DFT results

HSE06@PBE run on orthorhombic Cs4AgAu3O4 (space group Fmm2), Pb-for-Au substitution (site 1 of 2), 1 in 9 finished: calculated largest eigenvalue gap in the neighborhood of the Fermi level = 1.692 eV, calculated electronic gap between occupied and empty levels = 0.981 eV, total spin magnetic moment of the cell = 1 Bohr magnetons, maximum atom-resolved spin moment = 0.142 Bohr magnetons
PBE run on FeNiB2 (space group Amm2), (010) surface, 8.7 Å film finished: work function φ = 4.63 eV
MACE-MPA-0 (machine-learned potential) run on monoclinic VMnB8 (space group P2/m) finished: average volume per atom = 7.6 Å3/atom
MACE-MPA-0 (machine-learned potential) run on cubic La3GdPt4Bi4 (space group P-43m), Zn-for-Pt substitution, 1 in 8 finished: substitutional energy = 1.69 eV
rev-vdW-DF2 run on cubic HfNiSi (space group F-43m), (110) surface plane, 6.1 Å film finished: work function φ = 4.31 eV
PBEsol run on alpha-LiGaO2 (space group R-3m), (11-20) surface plane, 5.8 Å film finished: IP = 6.06 eV
PBE run on tetragonal BaFe2As2 (space group I4/mmm), (101) surface, 11.2 Å film (remark: doubtful) finished: calculated bandgap energy = 0.00 eV [lab value: bulk BaFe2As2 (phase not stated): band gap 0 eV (a metal, no gap)]
r2SCAN+D3(BJ) run on monoclinic Sn4TeSSe6 (space group Cm) (remark: doubtful: it includes the strain energy of another functional's geometry) finished: formation energy from the elements = -0.41 eV per atom
Stillinger-Weber (force field) run on monoclinic Zn7CdS4Se3Te (space group Pm) finished: G_Hill = 35.25 GPa, VRH Young's modulus = 92.22 GPa, highest Γ-point phonon frequency of the simulation cell = 440.0 cm⁻¹, ΔE_mix vs. Pm Cd8S4Se3Te and Pm Zn8S4Se3Te = 9.680 meV atom⁻¹
rev-vdW-DF2 run on hexagonal ordered W0.5Mo0.5Te2 (space group P-6m2), neutral Mo vacancy, 24-atom cell finished: mean outward NN displacement Δr around the defect = -0.069 Å, largest displacement of a host atom = 0.086 Å
PBE+D3(BJ) run on Ta2Mo2S5Te3 (space group Cm) finished: formation energy from the elements = -0.77 eV per atom
PBE run on tetragonal Cu2TlTe2 (space group I4/mmm), (101) surface plane, 11.7 Å film finished: work function φ = 4.91 eV